At the r²SCAN ΔSCF on r²SCAN+rVV10 geometries level, a surface O atom (bonded to Si, and to C of the adsorbate; 2.1 Å below the adsorbate-free surface's top heavy atom) beside reacted butanal (inserted into a surface Si-O bond) on non-crystalline SiO2 carrying 4.1 fluorine atoms per nm² of surface (areal coverage of 0.69 per square nanometer) (remark: its lab check passed, but had no case like this; one small patch, and a learned potential made the glass; the surface is metastable, as it has a lower form; other products may be lower) shows an O 1s core-electron binding energy (CEBE) from the adsorbate-free substrate's vacuum level on a scale anchored to one measured line of 538.39 eV, an O 1s core-level shift with respect to the substrate line of -0.41 eV, an initial-state component of the O 1s binding energy shift with respect to the substrate line of -0.19 eV and a screening component of the substrate-referenced oxygen 1s binding-energy shift of -0.22 eV.